[HSE06] GaN, (110) film, about 8 Å thick: E_vac − E_VBM = 5.03 eV
[HSE12s] GaAsO4 (gallium orthoarsenate) [C2221, no. 20], (110)-oriented surface, 5.0 Å film: E_vac − E_VBM = 10.00 eV
[mTASK] tetragonal BiOBr [P4/nmm], sheet, 2 layers: E_vac − E_VBM = 7.62 eV; vs measured: BiOBr (P4/nmm): ionisation energy = 5.94 eV (as-prepared powder, UPS)
[OFR2] Y2OBr2 [C2/m, no. 12], 2D slab, 2 layers: E_vac − E_VBM = 4.20 eV
[r2SCAN] Cd5STe4(11-20) [R3m, no. 160], 4.5 Å film: E_vac − E_VBM = 5.73 eV
[rMS-RPBEl] V2AuS4(110) [Imm2, no. 44], 12.3 Å film: E_vac − E_VBM = 4.61 eV
[HISS+SOC] BaZnO2 (barium zincate) [Pnma, no. 62], (100)-oriented surface, 11.9 Å film: E_vac − E_VBM = 4.17 eV
[HSE06] ZnAlPS, thin film exposing the (11-20) face, about 13 Å thick (on the ordered crystal's own axes), with N for the outermost P: E_vac − E_VBM = 5.93 eV
[HISS] half-Heusler ZrPdGe [F-43m], (110) surface, 10.8 Å film: E_vac − E_VBM = 4.14 eV
[r2SCAN] ZrTi2Se6, neutral Ti-site vacancy in a sheet, 27-atom cell (remark: doubtful): E_vac − E_VBM = 6.03 eV
[r2SCAN] HgBiAs(11-20) [P3m1, no. 156], 4.1 Å film: E_vac − E_VBM = 4.54 eV
[LDA] In2TeSe [P63mc, no. 186], 2D slab, 2 layers (remark: doubtful): E_vac − E_VBM = 5.83 eV
[HSE06] TlBr [Cmcm], sheet, 4 layers: E_vac − E_VBM = 5.53 eV
[r2SCAN] SrCuNiF6(100) [C2, no. 5], 10.8 Å film: E_vac − E_VBM = 6.61 eV
[HISS] RhAl3S6(11-20) [R-3, no. 148], 9.0 Å film: E_vac − E_VBM = 7.48 eV
[r2SCAN+rVV10] Ba2FeBiO6(110) [Fm-3m, no. 225], 5.8 Å film (remark: not the ground state): E_vac − E_VBM = 5.51 eV
[r2SCAN+SOC] YAgS2 [P-421m], (001) surface, 12.2 Å film: E_vac − E_VBM = 5.52 eV
[r2SCAN] Mg2SiO4 (magnesium orthosilicate) [Fddd, no. 70], (010)-oriented surface, 9.3 Å film: E_vac − E_VBM = 7.68 eV
[SG4] Ba2MgAsSb [Cmc21], (100) surface, 4.7 Å film: E_vac − E_VBM = 2.44 eV
[HSE06] Sr2CoTcO6(100) [I4/m, no. 87], 8.2 Å film (remark: not the ground state): E_vac − E_VBM = 5.43 eV
[PBEsol] Al2GeS(110) [I-42d, no. 122], 9.9 Å film: E_vac − E_VBM = 5.00 eV
[rVV10] CdSbI [P21/m, no. 11], 2D slab, 1 layer: E_vac − E_VBM = 5.19 eV
[HISS] K2SrCd2O4(010) [C2/m, no. 12], 5.6 Å film: E_vac − E_VBM = 5.09 eV
[LDA] Sn2Si5 [C2/m], (100) surface, 16.4 Å film, hydrogen-capped: E_vac − E_VBM = 4.50 eV
[PBEsol] Cs2AgCl(001) [Cmcm, no. 63], 4.9 Å film: E_vac − E_VBM = 2.48 eV
[r2SCAN] Ca2RhF8(001) [C2/m, no. 12], 8.5 Å film: E_vac − E_VBM = 6.44 eV
[LDA] AsSeCl [P21/m, no. 11], 2D slab, 2 layers: E_vac − E_VBM = 5.95 eV
[TASK] NaO (sodium peroxide) [Immm, no. 71], (010)-oriented surface, 14.5 Å film: E_vac − E_VBM = 3.55 eV
[HISS] Rb2Cd2SSe2(110) [C2/m, no. 12], 8.1 Å film: E_vac − E_VBM = 5.05 eV
[PBEsol+D3(BJ)] Ca2MgS3(11-20) [P-3m1, no. 164], 9.7 Å film: E_vac − E_VBM = 4.51 eV
[PBEsol] HfS2 (hafnium disulphide), 2D slab: E_vac − E_VBM = 6.31 eV
[PBEsol] AgZn2AlSe4(100) [I-42m, no. 121], 5.8 Å film: E_vac − E_VBM = 5.65 eV